Calculated properties

compound & space group & method & remark & energy of mixing from AgAlOSe and AgGaOSe in the R3m structure [meV/atom] \\
\hline
GaAl$_3$Ag$_4$O$_4$Se$_4$ & #160 & SevenNet-0 (machine-learned potential) & doubtful: it includes the strain energy of another functional's geometry & -5.145 \\